DFT results

1. strontium nickel sulfide SrNi2S3 (space group P41212, no. 92): r²SCAN mean atoms-in-molecules (AIM) charge on Sr 1.56 e, mean atoms-in-molecules (AIM) charge on Ni 0.50 e, mean atoms-in-molecules (AIM) charge on S -0.86 e
2. ScMgNi10 (space group Pmmm): r²SCAN DOS at the Fermi level 0.77 per eV per atom
3. Zr5Nb2 (space group I4/mmm): r²SCAN heat of formation 0.1 eV per atom
4. calcium yttrium palladium germanide CaYPd4Ge2 (space group P-6m2, no. 187): r²SCAN mean atoms-in-molecules (AIM) charge on Ca 1.41 e, mean atoms-in-molecules (AIM) charge on Y 1.81 e, mean atoms-in-molecules (AIM) charge on Pd -0.78 e, mean atoms-in-molecules (AIM) charge on Ge -0.05 e
5. RaYCuFeO5 (space group P4mm, no. 99): r2SCAN+U absolute local spin moment on Cu including SOC 0.49 μ_B, absolute local spin moment on Fe including SOC 3.71 μ_B
6. Ti6SiAs2 (space group P-62m, no. 189): r²SCAN Ti 3d PDOS per atom integrated over occupied states 3.0, barycentre of the filled part of the Ti 3d band referenced to the Fermi energy -1.84 eV, Si 3p PDOS per atom integrated over occupied states 3.2, barycentre of the filled part of the Si 3p band referenced to the Fermi energy -3.36 eV, As 4s PDOS per atom integrated over occupied states 1.5, barycentre of the filled part of the As 4s band referenced to the Fermi energy -12.22 eV
7. intermetallic MnNi12Sn3 (space group P4/mmm, no. 123): r²SCAN Mn magnetic moment 3.60 μ_B
8. KLa(CO3)2 (space group C2/c): r²SCAN K 3p PDOS per atom integrated over occupied states 6.0, DOS-weighted average of E − E_VBM over occupied K 3p states -11.44 eV, La 5d PDOS per atom integrated over occupied states 1.1, DOS-weighted average of E − E_VBM over occupied La 5d states -3.88 eV, La 4f PDOS per atom integrated over occupied states 0.2, DOS-weighted average of E − E_VBM over occupied La 4f states -2.32 eV
9. yttrium manganese telluride Y2MnTe4 (space group Fd-3m, no. 227): r2SCAN+rVV10 largest sphere-integrated spin magnetic moment 4.41 μ_B
10. CaIrGaSn (space group C2/m): r²SCAN Ir 5d PDOS per atom integrated over occupied states 8.3, barycentre of the filled part of the Ir 5d band referenced to the Fermi energy -2.65 eV, Ga 4s PDOS per atom integrated over occupied states 1.3, barycentre of the filled part of the Ga 4s band referenced to the Fermi energy -6.55 eV, Ga 4p PDOS per atom integrated over occupied states 2.4, barycentre of the filled part of the Ga 4p band referenced to the Fermi energy -3.00 eV
11. intermetallic Mo2Rh9Cu (space group P4/mmm, no. 123): r²SCAN spectral reflectance R(λ) at 450 nm 74 %, spectral reflectance R(λ) at 550 nm 75 %, spectral reflectance R(λ) at 633 nm 76 %, spectral reflectance R(λ) at 650 nm 76 %
12. intermetallic La2Ir2Al (space group C2/c, no. 15): r²SCAN size of the Al NMR quadrupolar coupling CQ 7.53 MHz, highest NQR transition frequency for Al 2.18 MHz